Calculated properties

H-passivated Si(100)-2×1 surface made up of H–Si–Si–H dimers, band of the Si-H stretch of SiH bonded to three Si (5 modes per cell) at the reacting site before the step Si-H* + Hf(MeCp)2Me(OMe) → Si-Hf(MeCp)2(OMe)* + CH4, in-plane cell area of 1.2 nm²; r²SCAN+rVV10 (remark: not checked against measurements); infrared intensity (per cell, field normal to the surface) 89 km/mol
α-cristobalite SiO2(101) surface with 4.9 single silanol groups per nm², band of the bend of OH bonded to Si (mixed with the Si-O stretch of OH bonded to Si; motion of the slab's own bonds; the higher in wavenumber of 2 such; one mode per cell) at the reacting site before the step O-MoOCl3* + NH3 → O-MoOCl2(NH2)* + HCl (earlier: MoOCl4 binds at O-H and loses Cl as HCl), in-plane cell area of 1.6 nm²; PBEsol (remark: not checked against measurements; rough, from few k-points); infrared intensity (per cell, summed over both in-plane directions) 37 km/mol
bare Mo(110), band of the Mo-C stretch of CH3 bonded to Mo and Si (mixed with the skeletal bend at Si bonded to three C and three Mo; one mode per cell) at the reacting site before the step F* + SiMe3* → SiMe3F (earlier: SiMe3F dissociates at its bond to F), 1.1 nm² cell; rev-vdW-DF2 (remark: not checked against measurements); infrared intensity (per cell, field normal to the surface) 5.5 km/mol
TiN(111) terminated by a full O layer in the next N positions, with H bound to one O in three, band of the O-H stretch of OH bonded to three Ti (one mode per cell) at the reacting site before the step O-H* + SiMe3(NMe2) → O-SiMe3* + HNMe2, in-plane cell area of 0.9 nm²; PBEsol (remark: not checked against measurements; an idealized termination); infrared intensity (per cell, field normal to the surface) 42 km/mol
β-Si3N4(0001) surface terminated with 6.0 NH2 and 6.0 NH per nm², band of the antisymmetric Mo-F stretch of F bonded to Mo (mixed with the torsion of NH2 bonded to Si; one mode per cell) at the reacting site after the step N-MoF5* + NH3 → N-MoF4(NH2)* + HF (earlier: MoF6 binds at N-H and loses F as HF; one surface proton had also moved), in-plane cell area of 1.5 nm²; rev-vdW-DF2 (remark: not checked against measurements; the product may have lower forms; less sure, as it couples to atoms that were held); infrared intensity (per cell, field normal to the surface) 1.5 km/mol
clean Ru(0001), band of the C-C stretch of CH bonded to two C and Ru (the 3rd highest in wavenumber of 5 such; one mode per cell) at the reacting site after the step RuCp2 → Ru(C5H5)* + C5H5*, in-plane cell area of 1.0 nm²; r²SCAN+rVV10 (remark: not checked against measurements; the product may have lower forms); infrared intensity (per cell, field normal to the surface) 3.5 km/mol
amorphous InGaZnO4 with 6.9 OH/nm², band of the O-H stretch of weakly hydrogen-bonded OH bonded to two Zn (one mode per cell) at the reacting site after the step O-H* + SiH3(NiPr2) → O-SiH3* + HNiPr2, in-plane cell area of 1.2 nm²; PBEsol (remark: not checked against measurements; one small patch, and a learned potential made the glass; the product may have lower forms; rough, from few k-points); infrared intensity (per cell, summed over both in-plane directions) 410 km/mol
clean germanium (100) surface with p(2×2) dimer buckling, band of the rock of CH2 bonded to C and N (mixed with the rock of CH3 bonded to C; the lower in wavenumber of 2 such; 4 modes per cell) at the reacting site after the step Hf(NEtMe)4 → Hf(NEtMe)3* + NEtMe*, in-plane cell area of 1.3 nm²; PBEsol (remark: not checked against measurements; another conformer than in r2SCAN+rVV10; the product may have lower forms); infrared intensity (per cell, field normal to the surface) 0.5 km/mol